At the the study of doping limits (r2SCAN, against HSE06's band edges) level, CdAsP [No. 24] shows an upper limit of the Fermi level under n-type doping, measured down from the CBM of -0.38 eV, a p-type doping limit relative to the valence band maximum of 0.01 eV and a doping limit (lesser of n-type and p-type) of -0.38 eV.
According to DFT-r2SCAN, Cr2BaAs2 [No. 139] has a theoretical density of 5.75 g/cm³, a signed distance to the hull of all other phases (positive above) of -62 meV atom⁻¹, an E_coh per atom of 3.69 eV/atom and a DOS at the Fermi level of 0.56 per eV per atom.
At the DFT-r2SCAN level, Zr3Hf6N [No. 193] shows a magnetization M of 0.0 Bohr magnetons per atom.
At the r2SCAN+U level, cubic FeSrO3 shows a theoretical density of 5.57 g/cm³, a signed distance to the hull of all other phases (positive above) of -10 meV atom⁻¹ and a DOS at the Fermi level of 0.11 per eV per atom. As measured, it has a density of 5.488 g/cm³ (perovskite, from unit-cell volume).